Formula, Space group, System, Method, Remark, Result
InSe, P63/mmc, started as wurtzite, optB86b-vdW, doubtful: it includes the strain energy of another functional's geometry, relative energy vs. the P63/mmc polymorph 155.2 meV/atom
InNi2, Cmcm, -, LDA, doubtful: it includes the strain energy of another functional's geometry, relative energy vs. the P63/mmc polymorph -20.86 meV/atom
Zr2N2Te, Immm, -, BLYP, doubtful: it includes the strain energy of another functional's geometry, relative energy vs. the P63/mmc polymorph -22.65 meV/atom
alpha-N, Pa-3, -, r²SCAN50, doubtful: it includes the strain energy of another functional's geometry, relative energy vs. the P63/mmc polymorph -6.84 meV/atom
CaH2, Fm-3m, -, PBEsol+D3, doubtful: it includes the strain energy of another functional's geometry, relative energy vs. the P63/mmc polymorph 14.27 meV/atom
2H-NbS2, P63/mmc, relaxed from the trigonal prismatic 2H phase, MACE-MPA-0 (machine-learned potential), doubtful: it includes the strain energy of another functional's geometry, relative energy vs. the P63/mmc polymorph -20.34 meV/atom
YZnGa, P-6m2, -, LDA, doubtful: it includes the strain energy of another functional's geometry, relative energy vs. the P63/mmc polymorph 9.82 meV/atom
TiO2, I41/amd, -, SevenNet-0+D3(BJ) (machine-learned potential), -, relative energy vs. the P63/mmc polymorph 1.01 meV/atom
wurtzite HgSe, P63mc, -, PBEsol, -, relative energy vs. the P63/mmc polymorph -105.5 meV/atom
BaSn, Cmcm, -, LDA, doubtful: it includes the strain energy of another functional's geometry, relative energy vs. the P63/mmc polymorph -237.4 meV/atom
rock-salt HfN, Fm-3m, -, RPA@r²SCAN, -, relative energy vs. the P63/mmc polymorph -23.93 meV/atom
Cu3Bi, R-3m, -, OFR2, doubtful: it includes the strain energy of another functional's geometry, relative energy vs. the P63/mmc polymorph -17.85 meV/atom
NbO-type MoN, -, -, RPA@r²SCAN, -, relative energy vs. the P63/mmc polymorph 113.0 meV/atom
LiS, F-43m, -, RPA@r²SCAN, -, relative energy vs. the P63/mmc polymorph 712.6 meV/atom
LiO, F-43m, -, MACE-MPA-0 (machine-learned potential), -, relative energy vs. the P63/mmc polymorph 510.9 meV/atom
AuSn, R-3m, -, RPA@r²SCAN, doubtful: it includes the strain energy of another functional's geometry, relative energy vs. the P63/mmc polymorph 46.75 meV/atom
BiCaCu, F-43m, -, LDA (VWN), doubtful: it includes the strain energy of another functional's geometry, relative energy vs. the P63/mmc polymorph -20.84 meV/atom
GaMn3, Pmm2, -, PBEsol, doubtful, relative energy vs. the P63/mmc polymorph 12.45 meV/atom; Poisson's ratio from the Hill-averaged bulk and shear moduli 0.297; polycrystalline longitudinal sound velocity 5.295 km/s; transverse acoustic velocity vT in polycrystalline form 2.846 km/s; Debye temperature ΘD from the average sound velocity 418.2 K
HfSb, Fm-3m, -, BEEF-vdW, doubtful: it includes the strain energy of another functional's geometry, relative energy vs. the P63/mmc polymorph 124.7 meV/atom
wurtzite ZnTe, P63mc, -, PET-MAD-S 1.6 (machine-learned potential), -, relative energy vs. the P63/mmc polymorph -224.0 meV/atom
Co3Si, Cmcm, -, OFR2, doubtful: it includes the strain energy of another functional's geometry, relative energy vs. the P63/mmc polymorph -82.99 meV/atom
TiNi3, I4/mmm, -, LDA, doubtful: it includes the strain energy of another functional's geometry, relative energy vs. the P63/mmc polymorph 67.61 meV/atom
fcc Pd, -, -, rSCAN, doubtful: it includes the strain energy of another functional's geometry, relative energy vs. the P63/mmc polymorph -14.69 meV/atom
wurtzite HgTe, P63mc, -, WC, doubtful: it includes the strain energy of another functional's geometry, relative energy vs. the P63/mmc polymorph -135.5 meV/atom
InPd2Sr, Pmmn, -, WC, doubtful: it includes the strain energy of another functional's geometry, relative energy vs. the P63/mmc polymorph 4.10 meV/atom